DFT results

ordered In<sub>0.25</sub>Ga<sub>0.25</sub>Al<sub>0.5</sub>P<sub>0.5</sub>Sb<sub>0.5</sub> [Pm] was studied in r2SCAN, where its cell volume per atom equals 26 A^3/atom.
Within TM, zinc-blende magnesium telluride is found to have a ΔE (vs. R3m phase) of 0.46 meV atom⁻¹.
Within MACE-MPA-0 (machine-learned potential), ordered GaAs<sub>0.8</sub>Sb<sub>0.2</sub> [Cm] is found to have a cell volume per atom of 25 A^3/atom.
ordered Ba<sub>0.5</sub>Sr<sub>0.5</sub>La<sub>2</sub>CdO<sub>5</sub> [I422] (using the BaSrLa<sub>4</sub>Zn<sub>2</sub>O<sub>10</sub> cell parameters) was studied in PBEsol, where its computed minimum vertical band gap equals 2.801 eV.
MnCu [P4/mmm] was studied in HISS, where its density of states N(E) averaged over approximately E<sub>F</sub> ± 0.4 eV equals 0.266 states/eV per atom, its highest zone-center phonon frequency of the computed cell equals 229.6 cm^-1 and its maximum local spin moment equals 4.550 μB.
Sr3CaN2F2 [R-3m] was studied in r2SCAN, where its cell volume per atom equals 18 A^3/atom.
Nb<sub>2</sub>Ta<sub>2</sub>CN<sub>3</sub> [P3m1] was studied in PET-MAD-S 1.6 (machine-learned potential) (remark: without LO-TO splitting), where its highest phonon wavenumber at q = 0 (without LO–TO splitting) equals 662 cm^-1.
Within PBEsol, rhombohedral barium bismuth oxide [R-3] (+0.75% equibiaxial strain in (11-20)) (remark: doubtful: the cells may differ in a second way, such as a distortion that only some of them made, so their differences needn't come from the stated change) is found to have a softest optical mode frequency at q = 0 (negative if unstable) of 52.11 cm^-1.